Task: estimate the r2SCAN+rVV10 result for CeSrF6 (space group Amm2, No. 38).
Answer: bulk modulus K 81 GPa